With RPBE ΔSCF on r2SCAN+rVV10 geometries, we obtain for a surface Ru atom (bonded to 6 Al and 4 Ru, and to 2 I and Ti of the adsorbate; 0.4 Å above the adsorbate-free surface's top heavy atom) beside intact adsorbed TiI4 on bare RuAl(110) surface (surface coverage 1.00 nm⁻²) (remark: its lab check passed, but had no case like this; partly dissociated, with a bond stretched by over 18%; at best metastable, as a reacted form is lower) a core-level Ru 3d5/2 binding-energy shift (relative to the substrate's own line) of 0.36 eV.